DFT results

According to WC, the Ru-Cu compound RuCu$_2$ in Fm$\bar{3}$m has a minimum optical phonon frequency ω$_{min}$ at the Γ point (imaginary modes negative) of 183.1 cm⁻¹.
According to PET-MAD-S 1.6 (machine-learned potential), hexagonal GaP (+1.5% biaxial strain in the (11-20) plane) has a minimum optical phonon frequency ω$_{min}$ at the Γ point (imaginary modes negative) of 84.17 cm⁻¹.
At the optB86b-vdW level, galena (PbS) (-1.5% biaxial strain in the (001) plane) shows a minimum optical phonon frequency ω$_{min}$ at the Γ point (imaginary modes negative) of 66.54 cm⁻¹.
According to AM05, SrMgTe2 in P4/mmm has a minimum optical phonon frequency ω$_{min}$ at the Γ point (imaginary modes negative) of -52.88 cm⁻¹.